First-principles data

At the ωB97X-D3(BJ) level, the gas-phase protolysis Hf(N(CH3)2)4 + HI → Hf(N(CH3)2)3I + HN(CH3)2 shows a first reactant's reacting Hf–N bond length of 2.05 Å, a BO_Mayer(Hf–N) of the reacting bond in reactant 1 of 1.04, a Hf Hirshfeld charge (first reactant) of 0.70 e, a d(H–I) of the reacting bond in the second reactant of 1.61 Å and a Mayer bond order of the reacting H-I bond in the second reactant of 0.99.
According to PBEsol ΔSCF on r2SCAN+rVV10 geometries, a surface Si atom (bonded to 3 N, and to Cl of the adsorbate; 0.3 Å below the adsorbate-free surface's top heavy atom) beside intact adsorbed Cl2 on bare β-Si3N4(0001) (coverage 0.67 per nm²) (remark: its lab check passed, but had no case like this; the surface is metastable, as it has a lower form; at best metastable, as a reacted form is lower) has a Si 2p3/2 binding energy (referenced to the vacuum level of the adsorbate-free surface, calibrated to one measured line) of 106.99 eV and an E<sub>B</sub>(Si 2p3/2) − E<sub>B</sub>(substrate Si 2p3/2) of 0.27 eV.
According to DD-RSH-CAM, Ru on Ga's site in Ga3AlP4 (P-43m) (an ordered alloy) (remark: less sure for a partly filled d or f shell) has a donor level (+1/0) above E<sub>v</sub> of 0.90 eV, a donor level (+1/0) below E<sub>c</sub> of 1.47 eV, an acceptor level (0/-1) above E<sub>v</sub> of 1.50 eV, an acceptor level (0/-1) below E<sub>c</sub> of 0.87 eV, a double acceptor level (-1/-2) above E<sub>v</sub> of 2.02 eV and a double acceptor level (-1/-2) below E<sub>c</sub> of 0.35 eV.
At the PBEsol on HSE06 geometries level, substitutional osmium on the aluminum site in wurtzite aluminum nitride (charge +2, spin 1/2, about Cs symmetry, nucleus: Al with 4 N at 1.85 to 1.98 Å, 2.99 Å from the atom with the most spin, mean of 2 alike) (remark: the isotropic part lacks core polarization) shows an isotropic ²⁷Al HFCC of 24.0 MHz and a ²⁷Al anisotropic hyperfine constant b (A∥ = a + 2b) of 2.69 MHz.
At the PBE0-D3(BJ)/SMD//B3LYP-D4 level, NH<sub>3</sub>-facilitated water attack on cluster-modeled SiGe (Si(OH)<sub>3</sub>-GeH<sub>3</sub>) with Si-Ge bond rupture in an aqueous medium (microsolvated by 3 extra waters, 1 mol/L etchant, associative route) (remark: this method missed its lab check; the change with temperature is unreliable; ωB97M-V's barriers for Ge and SiGe are far above those from measured etch rates) shows a log10 k (Eyring, per bond, k in s⁻¹, 80 °C, 1 M etchant) of 2.0.
At the r2SCAN+rVV10 level, ClF<sub>3</sub> adsorbate on a clean bixbyite Y<sub>2</sub>O<sub>3</sub>(111) slab (coverage 0.52 per nm², reacted: split into F2Cl (on Y) and F (on Y), 1 Cl-F bond opened) (remark: the gap nearly closes, so it's sensitive to the cell and method) shows a non-local van der Waals contribution to the adsorption energy of -0.28 eV.
According to PBE0-D3(BJ) on r2SCAN+rVV10 geometries, the reaction In-O + H2 → In-H + H-O of one molecule with one In-O bond in In<sub>2</sub>O<sub>3</sub> in non-crystalline form (reaction at one typical 2.11 Å bond, where the attacked In has 5 O ligands and the departing O binds 4 In at 99°, 117° and 126° to that bond) (remark: the same calculation in r2SCAN+rVV10 missed its lab check on reaction energies; a learned potential made the glass; other bonds change too; the search is unsure in glasses with a metal; reducing the cations instead may be far more favourable) has an energy change on reaction, starting from the free gas and the gas-free glass (negative when favoured) of 1.36 eV.
According to HSE06, substitutional tin on the sulfur site in ordered ZnSe<sub>0.25</sub>S<sub>0.75</sub> (P-43m) (ordered phase of the alloy) has a d<sub>min</sub>(Sn–S), q = +4 of 2.65 Å, a displacement of Sn from the lattice site in charge state +4 of 1.45 Å, a d<sub>min</sub>(Sn–Zn), q = +2 of 2.74 Å, a displacement of Sn from the lattice site in charge state +2 of 0.17 Å, a d<sub>min</sub>(Sn–Zn), q = +1 of 2.62 Å and a displacement of Sn from the lattice site in charge state +1 of 0.12 Å.